Simulation summary

Task: estimate the r2SCAN result for Cd(SeCN)2 (cadmium selenocyanate) [#14].
Answer: static permittivity 13.1

Task: estimate the r2SCAN result for Cs2BiReO6 (cesium bismuth rhenium oxide) [#146].
Answer: static permittivity 8.6